First-principles data

formula, symmetry, system, theory, result
rhombohedral NbLiO₃, "R3c, no. 161", Ta atom occupying a Li lattice site (TaLi), DFT-HSE06, (3+/4+) charge transition level above the VBM 4.07 eV; (3+/4+) charge transition level below the CBM 1.05 eV
Ni₆Si₂B (112̄1), "P6̄2m, no. 189", "NiB-terminated, with 3 Ni beneath", DFT-r2SCAN, workfunction 5.1 eV